Simulation summary

compound & system & theory & remark & result \\
\hline
aqueous cleavage of the Si-Si bond of SiH3-SiH3 (a cluster model of silicon) by water (helped by F⁻) & reactants plus 3 explicit H2O, etchant conc. 1 M, direct non-adduct route & B3LYP-D4/C-PCM & this method missed its lab check; rough, as its top isn't a saddle & G(top) − G(bottom) at 25 °C for the two points that set the ωB97M-V barrier 120.8 kJ mol⁻¹ \\
diamond cubic Si & defect pair of substitutional zinc and substitutional arsenic (Zn$_{\mathrm{Si}}$–As$_{\mathrm{Si}}$), charge +1, spin 1, about C3v symmetry, nucleus: Si with 3 Si at 2.33 to 2.35 Å and 1 Zn at 2.44 Å, 2.44 Å from the atom with the most spin, mean of 3 alike & PBEsol on HSE06 geometries & the ground state is unsure; probably depends on the cell's size; the isotropic part lacks core polarization & isotropic hyperfine constant a(²⁹Si) -19.5 MHz; anisotropic part b of the silicon-29 hyperfine interaction (where A∥ = a + 2b) -8.10 MHz \\
amorphous InGaZnO4 (cooled at 3 K/ps) & O atom (bonded to 1 In and 3 Zn; 3.48 Å from the defect) at interstitial H (charge +1; as a hydroxyl; nearest metals Zn at 2.4 Å, In at 2.6 Å, In at 2.7 Å, Zn at 2.9 Å and Zn at 3.0 Å) & HSE06 on r2SCAN geometries & such values missed their lab check; a learned potential made the glass & ¹⁷O NMR quadrupolar coupling parameter C_Q -1.79 MHz \\
EtCpH adsorbed on Ni/Si-terminated NiSi(010) (axes b < a < c) & EtCpH: 1-ethylcyclopentadiene & optB88-vdW//rev-vdW-DF2 & the same calculation in rev-vdW-DF2 missed its lab check on binding energies & free energy of adsorption with harmonic vibrational contributions at 200 °C and 10 Pa -0.88 eV; free energy of adsorption with harmonic vibrational contributions at 300 °C and 10 Pa -0.57 eV; free energy of adsorption with harmonic vibrational contributions at 400 °C and 10 Pa -0.27 eV \\